{"compound": "amorphous Al₂O₃ MIM capacitor with Pt(111) electrodes", "system": "mean line of the regular O atoms 3 to 5.5 Å from the metal in the amorphous Al2O3 in a stack", "method": "r2SCAN ΔSCF", "remark": "one small model of the interface; the oxide's binding energies are probably too high", "O 1s BE (vs. EF, calibrated to one measured line) [eV]": 530.58}
{"compound": "α-cristobalite SiO₂(101) surface with 4.9 single silanol groups per nm²", "system": "O atom (in C4H10GaO3; bonded to H and O; donating an H bond to O) of the adsorbed product of the step O-GaEt2* + O3 → O-GaEt(CH2CH2-OOOH)* (earlier: GaEt3 binds at O-H and loses Et as C2H6), areal coverage of 0.61 per square nanometer", "method": "r2SCAN ΔSCF on r2SCAN+rVV10 geometries", "remark": "its lab check passed, but had no case like this; the product may have lower forms; less sure, as electrons probably drifted into a level that the hole pulls down", "O 1s binding energy (referenced to the vacuum level of the adsorbate-free surface, calibrated to one measured line) [eV]": 538.67, "O 1s core-level shift with respect to the substrate line [eV]": 0.69, "O 1s XPS shift due to final-state effects, measured from the substrate's own peak [eV]": -0.33}
{"compound": "amorphous HfO₂ bearing 6.7 OH groups per square nanometer", "system": "surface O atom (bonded to Hf, and to Si of the adsorbate; accepting an H bond from O; 1.2 Å below the adsorbate-free surface's top heavy atom) beside intact adsorbed SiCl2, areal coverage of 0.84 per square nanometer", "method": "HSE06 ΔSCF on r2SCAN+rVV10 geometries", "remark": "its lab check passed, but had no case like this; one small patch, and a learned potential made the glass; a bond of the surface opens", "O 1s binding energy (referenced to the vacuum level of the adsorbate-free surface, calibrated to one measured line) [eV]": 534.85, "O 1s core-level shift with respect to the substrate line [eV]": 0.50}
{"compound": "amorphous InGaZnO₄ bearing 6.9 OH groups per square nanometer", "system": "surface O atom (bonded to Ga and In, and to Hf of the adsorbate; 0.4 Å below the adsorbate-free surface's top heavy atom) beside the adsorbed product of the step O-H* + O-Hf(NEtMe)3* → (O)2Hf(NEtMe)2* + HNEtMe (earlier: Hf(NEtMe)4 binds at O-H and loses NEtMe as HNEtMe), areal coverage of 0.86 per square nanometer", "method": "PBEsol ΔSCF on r2SCAN+rVV10 geometries", "remark": "its lab check passed, but had no case like this; one small patch, and a learned potential made the glass; the surface is metastable, as it has a lower form; the product may have lower forms", "O 1s binding energy (referenced to the vacuum level of the adsorbate-free surface, calibrated to one measured line) [eV]": 535.23, "O 1s core-level shift with respect to the substrate line [eV]": 0.59}
{"compound": "hydroxylated (0001) surface of hexagonal La₂O₃ with 10.0 OH groups per nm²", "system": "surface O atom (bonded to 2 La, and to Ti of the adsorbate; 0.1 Å below the adsorbate-free surface's top heavy atom) beside the adsorbed product of the step O-H* + Ti(NMe2)4 → O-Ti(NMe2)3* + HNMe2, areal coverage of 0.83 per square nanometer", "method": "HSE06 ΔSCF on r2SCAN+rVV10 geometries", "remark": "its lab check passed, but had no case like this; one of several forms of this termination; the surface is metastable, as it has a lower form; the product may have lower forms; a little less sure, as it converged slowly", "O 1s binding energy (referenced to the vacuum level of the adsorbate-free surface, calibrated to one measured line) [eV]": 532.83}
{"compound": "pristine (010) facet of Pnma NiSi (smallest lattice constant b)", "system": "O atom (bonded to C and Si; one of 2 alike) of intact adsorbed Si(OEt)4, areal coverage of 0.44 per square nanometer", "method": "r2SCAN ΔSCF on r2SCAN+rVV10 geometries", "remark": "its lab check passed, but had no case like this; the thin slab distorts; the surface is metastable, as it has a lower form", "O 1s core-level binding energy relative to EF (calibrated against one experimental peak) [eV]": 533.85}
{"compound": "germanium (100) surface (2×1) whose dimers each carry one hydrogen atom and one OH group, with all the groups on the same side of the row", "system": "surface O atom (bonded to Ge, and to Ti of the adsorbate; level with the adsorbate-free surface's top heavy atom) beside the adsorbed product of the step O-H* + TiCl4 → O-TiCl3* + HCl, areal coverage of 0.78 per square nanometer", "method": "HSE06 ΔSCF on r2SCAN+rVV10 geometries", "remark": "its lab check passed, but had no case like this; the product may have lower forms", "O 1s binding energy (referenced to the vacuum level of the adsorbate-free surface, calibrated to one measured line) [eV]": 535.85}
{"compound": "uncovered (111) face of palladium", "system": "O atom (in CO; bonded to C) of reacted W(CO)6 (split into C5O5W (on Pd) and CO (on Pd)), areal coverage of 0.95 per square nanometer", "method": "r2SCAN ΔSCF on r2SCAN+rVV10 geometries", "remark": "its lab check passed, but had no case like this; other products may be lower", "O 1s core-level binding energy relative to EF (calibrated against one experimental peak) [eV]": 530.66}
{"compound": "uncovered (110) face of tungsten", "system": "O atom (in C11H10Co2O5; bonded to C, and to 3 W of the surface) of the adsorbed product of the step CCTBA → CO* + C11H10Co2O5* (CCTBA dissociates at its Co-C bond), areal coverage of 0.88 per square nanometer", "method": "RPBE ΔSCF on r2SCAN+rVV10 geometries", "remark": "its lab check passed, but had no case like this; the product may have lower forms", "O 1s core-level binding energy relative to EF (calibrated against one experimental peak) [eV]": 532.13}
{"compound": "clean monoclinic ZrO₂(1̄11) surface", "system": "O atom (bonded to O, and to O of the surface) of intact adsorbed O3, areal coverage of 0.75 per square nanometer", "method": "HSE06 ΔSCF on r2SCAN+rVV10 geometries", "remark": "its lab check passed, but had no case like this; less sure, as electrons probably drifted into a level that the hole pulls down", "O 1s binding energy (referenced to the vacuum level of the adsorbate-free surface, calibrated to one measured line) [eV]": 540.17, "O 1s core-level shift with respect to the substrate line [eV]": 4.99}
{"compound": "TaN–monoclinic HfO₂–TaN junction with all three layers (001)-oriented", "system": "O atom (bonded to 2 Hf at 2.00 to 2.20 Å and 1 Ta at 2.02 Å; 3.7 Å from the defect's centre; 1.8 Å into the monoclinic HfO2(001) from the electrode's outer plane) at Al on Hf's site (3.2 Å into the monoclinic HfO2(001) from the electrode's outer plane) in a stack", "method": "PBEsol ΔSCF on r2SCAN geometries", "remark": "atoms' shifts narrowly missed their lab check; one small model of the interface; the stack has a lower, rebuilt form; includes a wider rearrangement of the stack; atoms move off their sites; the oxide's binding energies are probably too high", "O 1s BE (vs. EF, calibrated to one measured line) [eV]": 531.06}
{"compound": "hydroxylated anatase TiO2(001), with 4.7 terminal OH per nm²", "system": "surface O atom (bonded to H and Ti, and to Ti of the adsorbate; donating an H bond to O; 0.2 Å below the adsorbate-free surface's top heavy atom) beside the adsorbed product of the step O-H* + TiF4 → O-TiF3* + HF, coverage 0.78 per nm²", "method": "HSE06 ΔSCF on r2SCAN+rVV10 geometries", "remark": "its lab check passed, but had no case like this; the real surface's full reconstruction is left out; the product may have lower forms", "O 1s binding energy (referenced to the vacuum level of the adsorbate-free surface, calibrated to one measured line) [eV]": 536.97, "O 1s core-level shift with respect to the substrate line [eV]": 1.21}
{"compound": "ZnO(0001) (wurtzite, hydroxylated, 5.6 bridging OH/nm²)", "system": "O atom (in C3H9O3Sn; bonded to C and Sn, and to Zn of the surface) of the adsorbed product of the step O-H* + Sn(OMe)4 → O-Sn(OMe)3* + MeOH, areal coverage of 0.92 per square nanometer", "method": "r2SCAN ΔSCF on r2SCAN+rVV10 geometries", "remark": "its lab check passed, but had no case like this; the slab has an unscreened polarization field; the slab's own field lowers the top's lines by roughly 0.2 eV against the substrate's; the product may have lower forms", "O 1s binding energy (referenced to the vacuum level of the adsorbate-free surface, calibrated to one measured line) [eV]": 534.90, "O 1s core-level shift with respect to the substrate line [eV]": 1.63, "initial-state component of the O 1s binding energy shift with respect to the substrate line [eV]": 0.71}
{"compound": "bare, unpassivated (101̄0) GaN", "system": "O atom (in O4Ru; bonded to Ru, and to Ga of the surface) of reacted RuO4 (split into O3Ru (on Ga and N) and O (on Ga)), areal coverage of 1.01 per square nanometer", "method": "HSE06 ΔSCF on r2SCAN+rVV10 geometries", "remark": "its lab check passed, but had no case like this; other products may be lower; less sure, as electrons probably drifted into a level that the hole pulls down", "O 1s binding energy (referenced to the vacuum level of the adsorbate-free surface, calibrated to one measured line) [eV]": 535.26}
{"compound": "bare Cu2O(111)", "system": "O atom (bonded to C; one of 5 alike) of intact adsorbed Mo(CO)6, coverage 0.81 per nm²", "method": "PBEsol ΔSCF on r2SCAN+rVV10 geometries", "remark": "its lab check passed, but had no case like this; another termination may be more stable; the surface is metastable, as it has a lower form; partly dissociated, with a bond stretched by over 18%; includes a rearrangement of the slab; a bond of the surface opens; less sure, as electrons probably drifted into a level that the hole pulls down", "O 1s binding energy (referenced to the vacuum level of the adsorbate-free surface, calibrated to one measured line) [eV]": 538.33, "O 1s core-level shift with respect to the substrate line [eV]": 2.32}
{"compound": "In₂O₃(111) (bixbyite, clean surface)", "system": "surface O atom (bonded to H and 3 In; 0.1 Å above the adsorbate-free surface's top heavy atom) beside reacted HCl (split into Cl (on In) and H (on O)), areal coverage of 0.56 per square nanometer", "method": "HSE06 ΔSCF on r2SCAN+rVV10 geometries", "remark": "its lab check passed, but had no case like this; other products may be lower", "O 1s binding energy (referenced to the vacuum level of the adsorbate-free surface, calibrated to one measured line) [eV]": 537.01, "O 1s core-level shift with respect to the substrate line [eV]": 2.11}
{"compound": "OH-covered β-Ga₂O₃(010) (terminal hydroxyl density 5.8 nm⁻², bridging hydroxyl density 5.8 nm⁻²)", "system": "surface O atom (bonded to H and Ga, and to Zr of the adsorbate; accepting an H bond from O; 0.6 Å below the adsorbate-free surface's top heavy atom) beside the adsorbed product of the step O-H* + Zr(NMe2)4 → O-Zr(NMe2)3* + HNMe2, areal coverage of 0.73 per square nanometer", "method": "HSE06 ΔSCF on r2SCAN+rVV10 geometries", "remark": "its lab check passed, but had no case like this; the product may have lower forms", "O 1s binding energy (referenced to the vacuum level of the adsorbate-free surface, calibrated to one measured line) [eV]": 536.33, "O 1s core-level shift with respect to the substrate line [eV]": 0.58}
{"compound": "β-Si3N4(0001) with 6.0 F and 6.0 NH per nm²", "system": "O atom (bonded to C and Hf; accepting an H bond from N; one of 4 alike) of intact adsorbed Hf(OMe)4, coverage 0.67 per nm²", "method": "r2SCAN ΔSCF on r2SCAN+rVV10 geometries", "remark": "its lab check passed, but had no case like this; at best metastable, as a reacted form is lower", "O 1s binding energy (referenced to the vacuum level of the adsorbate-free surface, calibrated to one measured line) [eV]": 536.31}
{"compound": "bare, unpassivated (110) RuAl", "system": "O atom (bonded to C; O-C 1.18 Å; one of 2 alike) of intact adsorbed dicobalt hexacarbonyl tert-butylacetylene, areal coverage of 1.00 per square nanometer", "method": "PBEsol ΔSCF on r2SCAN+rVV10 geometries", "remark": "its lab check passed, but had no case like this; partly dissociated, with a bond stretched by over 18%; at best metastable, as a reacted form is lower", "O 1s core-level binding energy relative to EF (calibrated against one experimental peak) [eV]": 530.91}
{"compound": "amorphous SiO₂ film with TaN(001) top and bottom electrodes and 4.0 × 10¹⁴ cm⁻² of extra oxygen", "system": "O atom (bonded to 1 Si at 1.66 Å and 1 Ta at 1.92 Å with an angle of 141°; 2.7 Å from the defect's centre; 2.2 Å into the amorphous SiO2 from the electrode's outer plane) at interstitial N (2.0 Å into the amorphous SiO2 from the electrode's outer plane) in a stack", "method": "r2SCAN ΔSCF", "remark": "atoms' shifts narrowly missed their lab check; one small model of the interface; atoms move off their sites; the oxide's binding energies are probably too high", "O 1s BE (vs. EF, calibrated to one measured line) [eV]": 530.59}
{"compound": "uncovered (110) face of tantalum", "system": "O atom (bonded to H and C, and to 2 Ta of the surface) of intact adsorbed iPrOH, areal coverage of 0.81 per square nanometer", "method": "RPBE ΔSCF on r2SCAN+rVV10 geometries", "remark": "at best metastable, as a reacted form is lower", "O 1s core-level binding energy relative to EF (calibrated against one experimental peak) [eV]": 533.63}
{"compound": "Ru(0001)-(2×2) with 0.25 ML of O in hcp sites", "system": "surface O atom (bonded to Ru, and to W of the adsorbate; 0.9 Å above the adsorbate-free surface's top heavy atom) beside the adsorbed product of the step WF6 → WF5* + F*, areal coverage of 0.99 per square nanometer", "method": "r2SCAN ΔSCF on r2SCAN+rVV10 geometries", "remark": "its lab check passed, but had no case like this; the product may have lower forms", "O 1s core-level binding energy relative to EF (calibrated against one experimental peak) [eV]": 530.77}
{"compound": "amorphous Ta₂O₅ bearing 4.7 OH groups per square nanometer", "system": "surface O atom (bonded to 2 Ta, and to Hf of the adsorbate; 2.9 Å below the adsorbate-free surface's top heavy atom) beside intact adsorbed HfCl4, areal coverage of 0.79 per square nanometer", "method": "PBEsol ΔSCF on r2SCAN+rVV10 geometries", "remark": "its lab check passed, but had no case like this; one small patch, and a learned potential made the glass; the surface is metastable, as it has a lower form", "O 1s binding energy (referenced to the vacuum level of the adsorbate-free surface, calibrated to one measured line) [eV]": 535.72, "O 1s core-level shift with respect to the substrate line [eV]": 0.38}
{"compound": "Pt(111), with a quarter layer of O in fcc hollows (2×2)", "system": "O atom (in C9H9O3Ru; bonded to C; O-C 1.17 Å; one of 2 alike) of the adsorbed product of the step Ru(dmbd)(CO)3 → C9H9O3Ru* + H* (Ru(dmbd)(CO)3 dissociates at a C-H bond of one of the diene's methyls; dmbd = 2,3-dimethylbutadiene), coverage 0.94 per nm²", "method": "r2SCAN ΔSCF on r2SCAN+rVV10 geometries", "remark": "its lab check passed, but had no case like this; the program warned about the relaxation's electronic state; the product may have lower forms", "O 1s core-level binding energy relative to EF (calibrated against one experimental peak) [eV]": 530.98}
{"compound": "bare 4H-SiC(11-20)", "system": "O atom (bonded to H and C) of intact adsorbed acetylacetone (enol), coverage 0.93 per nm²", "method": "HSE06 ΔSCF on r2SCAN+rVV10 geometries", "remark": "at best metastable, as a reacted form is lower", "O 1s binding energy (referenced to the vacuum level of the adsorbate-free surface, calibrated to one measured line) [eV]": 536.91}
{"compound": "uncovered (0001) face of cobalt", "system": "O atom (bonded to N, and to Co of the surface) of intact adsorbed N2O, areal coverage of 1.19 per square nanometer", "method": "r2SCAN ΔSCF on r2SCAN+rVV10 geometries", "remark": "at best metastable, as a reacted form is lower", "O 1s core-level binding energy relative to EF (calibrated against one experimental peak) [eV]": 530.10}
{"compound": "TiN(001)/m-ZrO₂(010)/TiN(001) stack with 5.5 extra O atoms per nm²", "system": "O atom (bonded to 3 Zr at 2.02 to 2.12 Å; 3.5 Å from the defect's centre; 4.2 Å into the monoclinic ZrO2(010) from the electrode's outer plane) at interstitial F (2.1 Å into the monoclinic ZrO2(010) from the electrode's outer plane) in a stack", "method": "LAK ΔSCF on r2SCAN geometries", "remark": "atoms' shifts narrowly missed their lab check; one small model of the interface; includes a wider rearrangement of the stack; the oxide's binding energies are probably too high", "O 1s BE (vs. EF, calibrated to one measured line) [eV]": 530.32}
{"compound": "bare amorphous Al2O3", "system": "O atom (bonded to H and C, and to Al of the surface) of intact adsorbed EtOH, coverage 0.90 per nm²", "method": "r2SCAN ΔSCF on r2SCAN+rVV10 geometries", "remark": "one small patch, and a learned potential made the glass; at best metastable, as a reacted form is lower", "O 1s binding energy (referenced to the vacuum level of the adsorbate-free surface, calibrated to one measured line) [eV]": 540.52, "O 1s core-level shift with respect to the substrate line [eV]": 3.65, "initial-state component of the O 1s binding energy shift with respect to the substrate line [eV]": 2.70, "O 1s XPS shift due to final-state effects, measured from the substrate's own peak [eV]": 0.95}
{"compound": "hydroxylated SnO₂(110) surface of rutile carrying 4.7 terminal plus 4.7 bridging OH per nm²", "system": "O atom (in C2H5O; bonded to C, and to Sn of the surface; accepting 2 H bonds from O) of the adsorbed product of the step OH* + EtOH → OEt* + H2O, areal coverage of 0.78 per square nanometer", "method": "PBEsol ΔSCF on r2SCAN+rVV10 geometries", "remark": "its lab check passed, but had no case like this; the product may have lower forms", "O 1s binding energy (referenced to the vacuum level of the adsorbate-free surface, calibrated to one measured line) [eV]": 536.24, "O 1s core-level shift with respect to the substrate line [eV]": 0.29}
{"compound": "hydroxylated MgO(111), with 13.1 bridging OH per nm²", "system": "surface O atom (bonded to 2 H and 3 Mg; donating an H bond to F, donating an H bond to O; 0.2 Å above the adsorbate-free surface's top heavy atom) beside intact adsorbed WF6, coverage 1.09 per nm²", "method": "HSE06 ΔSCF on r2SCAN+rVV10 geometries", "remark": "its lab check passed, but had no case like this; at best metastable, as a reacted form is lower; a bond of the surface opens", "O 1s binding energy (referenced to the vacuum level of the adsorbate-free surface, calibrated to one measured line) [eV]": 536.26, "O 1s core-level shift with respect to the substrate line [eV]": 4.17}
{"compound": "a-Si₂N₂O terminated by NH₂ (1.7 nm⁻²), OH (3.4 nm⁻²) and NH (3.4 nm⁻²)", "system": "O atom (bonded to C, and to Si of the surface; accepting an H bond from O) of intact adsorbed MeCHO, areal coverage of 0.85 per square nanometer", "method": "r2SCAN ΔSCF on r2SCAN+rVV10 geometries", "remark": "its lab check passed, but had no case like this; one small patch, and a learned potential made the glass; the surface is metastable, as it has a lower form; at best metastable, as a reacted form is lower", "O 1s binding energy (referenced to the vacuum level of the adsorbate-free surface, calibrated to one measured line) [eV]": 537.01, "O 1s core-level shift with respect to the substrate line [eV]": 0.65, "initial-state component of the O 1s binding energy shift with respect to the substrate line [eV]": 0.39, "O 1s XPS shift due to final-state effects, measured from the substrate's own peak [eV]": 0.26}
{"compound": "bare Mo(110)", "system": "O atom (bonded to C) of intact adsorbed Co(CO)3(NO), coverage 0.89 per nm²", "method": "PBEsol ΔSCF on r2SCAN+rVV10 geometries", "remark": "its lab check passed, but had no case like this; a charge-transfer final state, so the main line may lie higher", "O 1s core-level binding energy relative to EF (calibrated against one experimental peak) [eV]": 532.45}